Calculated properties

Within GLLB-SC, PbMgS2 (lead magnesium sulfide) (P3m1, No. 156) (at 8 gigapascals) is found to have an electron effective mass of 0.57 m_e.